RPBE//r2SCAN+rVV10 gives the etch step (*Si)SiF3 + HF(g) + H2O(g) → *SiH + H2O(g) + SiF4(g) (HF breaking the last Si-Si back bond, with H2O as the proton's relay; once the site has reacted with 2 HF) on Si0.5Ge0.5(100)-(2×1), with one H on each dimer atom (at a site where one Si atom starts bonded to F at 1.58, F at 1.59, F at 1.59, Si at 2.33 Å, 1.22 nm² cell) (remark: not checked against measurements; one random arrangement of the alloy) a total adsorption energy of both molecules before reaction, negative if bound of -0.29 eV, a net reaction energy including product desorption, relative to the separated reactants of -1.86 eV, a ΔE_rxn (separated reactants → adsorbed products, before desorption) of -1.61 eV and a co-desorption energy of the two gaseous products of -0.25 eV.
RPBE//r2SCAN+rVV10 gives the etch step (*N)3Si(NH2) + HF(g) + HF(g) → (*N)2SiF(NH2) + *NH + HF(g) (HF breaking the Si-N back bond, with a second HF as the proton's relay) on β-Si3N4(10-10) (NH2: 4.5 nm⁻², NH: 4.5 nm⁻²) (in-plane cell area of 1.32 nm²) (remark: not checked against measurements; a lower adsorbed state, with the proton already passed, may exist; a proton is already shared or passed in the adsorbed state) a total adsorption energy of the two co-adsorbed reactants (negative for exothermic adsorption) of -1.26 eV.